Simulation summary

DFT (PBEsol) predicts that tetragonal LuMn₂Sn₂ (I4/mmm) (-4.5% biaxial strain in the (100) plane) (remark: not the ground state) has a magnetic moment of 0.00 Bohr magnetons per atom.
AM05 predicts that tetragonal Fe₂Sn₂Zr (I4/mmm) has a magnetic moment of 1.02 Bohr magnetons per atom.
DFT (r2SCAN) predicts that tetragonal Ag₂BaCuF₈ (I4̄) has a magnetic moment of 0.08 Bohr magnetons per atom.
BEEF-vdW predicts that TiCu2Al (P4/mmm) (P4/mmm order with 33% unlike pairs) has a magnetic moment of 0.19 Bohr magnetons per atom.
MS1 gives tetragonal Fe₅Pt₃ (I4̄m2) (at 1.5 GPa) a magnetic moment of 1.94 Bohr magnetons per atom.
DFT (PBEsol) gives monoclinic Au₄Cr₃Pt (P2/m) (-1.2% uniaxial strain along [100]) a magnetic moment of 0.00 Bohr magnetons per atom.
DFT (r2SCAN) gives tetragonal Ag₂Gd₂In (P4/mbm) a magnetic moment of 3.04 Bohr magnetons per atom.
DFT (PBEsol) predicts that TlNiAlF6 (P312) has a magnetic moment of 0.22 Bohr magnetons per atom.
M08-HX predicts that trigonal Cl₆CrMgRb (P312) (on the lattice of RbMgCrBr6) has a magnetic moment of 0.33 Bohr magnetons per atom.
DFT (PBEsol) gives monoclinic Ni₂O₇PV (Cm) (spins up-up-down) a magnetic moment of 0.12 Bohr magnetons per atom.
DFT (PBEsol) predicts that monoclinic CoMnSi (Cm) (remark: not the ground state; doubtful) has a magnetic moment of 0.00 Bohr magnetons per atom.
DFT (r2SCAN) predicts that double perovskite Ba₂LuO₆Ru has a magnetic moment of 0.30 Bohr magnetons per atom.
DFT (r2SCAN) gives tetragonal CaMn₂P₂ (I4/mmm) (+0.5% biaxial strain in the (001) plane) a magnetic moment of 0.58 Bohr magnetons per atom.
DFT (LDA) gives cubic Au₂LiMn (Fm3̄m) (spins tetrahedral) a magnetic moment of 0.00 Bohr magnetons per atom.
DFT (r2SCAN) gives tetragonal CoFeTa₁₀ (I4/mmm) a magnetic moment of 0.11 Bohr magnetons per atom.
DFT (r2SCAN) predicts that tetragonal MnNi₂PtW₂ (P4mm) (remark: not the ground state) has a magnetic moment of 0.66 Bohr magnetons per atom.